Calculated properties

FeSeS (Pmn2<sub>1</sub>), +1.2% (100) biaxial strain / DFT-PBEsol / lowest zone-center optical phonon frequency (negative if imaginary) 161.4 cm⁻¹
ordered Ge<sub>0.75</sub>Si<sub>0.25</sub> (P3m1) / rSCAN / lowest zone-center optical phonon frequency (negative if imaginary) 67.28 cm⁻¹
Ti<sub>2</sub>Si<sub>3</sub>C<sub>5</sub> (P3m1), ε = +1% along [0001], all other strain components zero / DFT-PBEsol / lowest zone-center optical phonon frequency (negative if imaginary) 84.58 cm⁻¹
GaSe, free-standing 2D crystal / SCAN / lowest zone-center optical phonon frequency (negative if imaginary) 51.01 cm⁻¹
SbB<sub>3</sub>N<sub>4</sub> (Pmm2) / GFN1-xTB (tight binding) / lowest zone-center optical phonon frequency (negative if imaginary) -128.1 cm⁻¹
alpha-BiB<sub>3</sub>O<sub>6</sub>, +1.5% (100) biaxial strain / DFT-PBE / lowest zone-center optical phonon frequency (negative if imaginary) 105.2 cm⁻¹
PtAuSn<sub>2</sub> (P-3m1) / PET-OMat-S (machine-learned potential) / lowest zone-center optical phonon frequency (negative if imaginary) 54.38 cm⁻¹
Ta<sub>5</sub>CrC<sub>6</sub> (Cmmm) / MACE-MPA-0 (machine-learned potential) / lowest zone-center optical phonon frequency (negative if imaginary) -63.06 cm⁻¹
Zn4S3Se (P3m1), at 3 GPa / CHGNet 0.3.0 (machine-learned potential) / lowest zone-center optical phonon frequency (negative if imaginary) 43.60 cm⁻¹
monoclinic InSe, +2.25% (010) biaxial strain / PET-OMAD-S+D3(BJ) (machine-learned potential) / lowest zone-center optical phonon frequency (negative if imaginary) 42.55 cm⁻¹
GeSiO4 (P63) / MACE-MPA-0 (machine-learned potential) / lowest zone-center optical phonon frequency (negative if imaginary) -55.70 cm⁻¹
ordered Hg<sub>0.5</sub>Zn<sub>0.5</sub>S (P3m1), uniaxially strained by +3% along [11-20] / SevenNet-l3i5 (machine-learned potential) / lowest zone-center optical phonon frequency (negative if imaginary) 43.42 cm⁻¹
TiYSc<sub>2</sub>O<sub>6</sub> (P4/mmm) / MACE-MPA-0 (machine-learned potential) / lowest zone-center optical phonon frequency (negative if imaginary) -324.0 cm⁻¹
LiSi<sub>2</sub> (P-3m1) / DFT-PBE / lowest zone-center optical phonon frequency (negative if imaginary) 170.1 cm⁻¹
AlBN<sub>2</sub> (P3m1), ε = +2.4% along [0001], all other strain components zero / DFT-PBE / lowest zone-center optical phonon frequency (negative if imaginary) 304.0 cm⁻¹
BTaO4 (I41/amd) / DFT (LDA) / lowest zone-center optical phonon frequency (negative if imaginary) 130.8 cm⁻¹
BaPbZr<sub>2</sub>O<sub>6</sub> (I4mm) / MACE-MPA-0 (machine-learned potential) / lowest zone-center optical phonon frequency (negative if imaginary) -38.53 cm⁻¹
InAlPAs (Pmm2), in the InGaPAs lattice / DFT-PBEsol / lowest zone-center optical phonon frequency (negative if imaginary) 75.15 cm⁻¹
ordered Ta<sub>0.5</sub>Nb<sub>0.5</sub>C (Pm) / PET-OMAD-S (machine-learned potential) / lowest zone-center optical phonon frequency (negative if imaginary) 56.09 cm⁻¹
Bi<sub>2</sub>InGaO<sub>6</sub> (P-6m2) / MACE-MPA-0 (machine-learned potential) / lowest zone-center optical phonon frequency (negative if imaginary) 47.62 cm⁻¹
InGaAlP<sub>3</sub> (Cm) / DFT-PBEsol / lowest zone-center optical phonon frequency (negative if imaginary) 79.42 cm⁻¹ / orientationally averaged electronic relative permittivity ε<sub>r</sub>,∞ 9.955 / orientationally averaged refractive index in the long-wavelength limit 3.155
ZrPtS<sub>4</sub> (P-3m1) / MACE-MPA-0+D3(BJ) (machine-learned potential) / lowest zone-center optical phonon frequency (negative if imaginary) 28.15 cm⁻¹
NaInSe2 (R-3m), -1.2% uniaxial strain along [1-100] / PET-OMat-S+D3(BJ) (machine-learned potential) / lowest zone-center optical phonon frequency (negative if imaginary) 94.08 cm⁻¹
PbHgTe<sub>2</sub> (R-3m) / DFT-PBEsol / lowest zone-center optical phonon frequency (negative if imaginary) 51.70 cm⁻¹